First-principles data

crystal  case  theory  remark  Arrhenius activation energy for desorption of the gaseous product at 250 °C [eV]  common logarithm of k_des in s⁻¹ for the volatile product at 250 °C
methyl-functionalized amorphous SiO₂ (model of SiOCH) with 2.8 Si-CH₃/nm² and 1.4 OH/nm²  reaction O-H* + HBpin → O-B(pin)* + H2 (HBpin = pinacolborane), 10 Pa gas pressure, 1.45 nm² cell  transition-state theory on HSE06-D3(BJ)//r2SCAN+rVV10  not checked against measurements; one patch of a glass that a learned potential made; the slab may have a lower form  0.01  11.7
amorphous Si₃N₄, surface groups: 4.3 NH₂/nm² + 4.3 NH/nm²  reaction Mo(CO)6 → Mo(CO)5* + CO, 10 Pa gas pressure, 1.16 nm² cell  transition-state theory on rev-vdW-DF2//r2SCAN+rVV10  not checked against measurements; its edge-sharing tetrahedra may be unusually reactive; one patch of a glass that a learned potential made; the slab has a lower form  0.20  12.5
non-crystalline HfO₂ with 6.7 surface OH groups per square nanometer  reaction [C2H5S]* + HfCp(NMe2)3 → NMe2* + [C2H5S]Hf(C5H5)(NMe2)2 (HfCp(NMe2)3 = (cyclopentadienyl)tris(dimethylamido)hafnium) at a full inhibitor layer of ethanethiol (bound by EtSH + OH* → C2H5S* + H2O; 3.3 per nm²), less one molecule per cell,, 10 Pa gas pressure, 1.19 nm² cell  transition-state theory on HSE06-D3(BJ)//r2SCAN+rVV10  not checked against measurements; one patch of a glass that a learned potential made; the separated products may be too high; with estimated vibrations  1.32  10.6
non-crystalline Al₂O₃ with 7.2 surface OH groups per square nanometer  reaction O-H* + Ru(EtCp)(dmpd) → O-Ru(EtCp)* + Hdmpd (Ru(EtCp)(dmpd) = (2,4-dimethylpentadienyl)(ethylcyclopentadienyl)ruthenium), 10 Pa gas pressure, 1.11 nm² cell  transition-state theory on rev-vdW-DF2//r2SCAN+rVV10  not checked against measurements; one patch of a glass that a learned potential made; the slab has a lower form  0.94  11.2